Computed values

SCAN predicts that TaWMo2Si8 [Pmmm] (+1.5% biaxial strain in the (100) plane, other dimensions held) has a density of states within about 0.4 eV of the Fermi level of 0.204 states/eV per atom.
r²SCAN gives ordered InP₀.₅Sb₀.₅ [P4̄m2] a lowest optical phonon at the zone centre (negative if imaginary) of 50.82 cm⁻¹.